## BaMg2BiSb (space group P2/m)
a model fitted to full electron-phonon transport (PBEsol, on bands fitted to HSE06's, with spin-orbit coupling) results
(S²σ)_max for electrons: 13 μW/(cm K²)

## ZnSiSb2 (space group I-42d), carriers: electrons
a model fitted to full electron-phonon transport (PBEsol, on bands fitted to HSE06's, with spin-orbit coupling) results
remark: not converged
(S²σ)_max for electrons: 41 μW/(cm K²)

## SiSeS (space group Pmmn), carriers: electrons
a model fitted to full electron-phonon transport (PBEsol, on bands fitted to HSE06's) results
(S²σ)_max for electrons: 7 μW/(cm K²)

## 1T-germanium disulphide, carriers: electrons
a model fitted to full electron-phonon transport (PBEsol, on bands fitted to HSE06's) results
(S²σ)_max for electrons: 15 μW/(cm K²)

## FeOCl-type zirconium nitride iodide, carriers: electrons
a model fitted to full electron-phonon transport (PBEsol, on bands fitted to HSE06's) results
(S²σ)_max for electrons: 7 μW/(cm K²)